Computed values

* CsAgBr2, (100)-oriented slab, thickness of about 10 Å, with substitution of the outermost Ag by Li: PBEsol+D3(BJ) E_vac − E_CBM 2.23 eV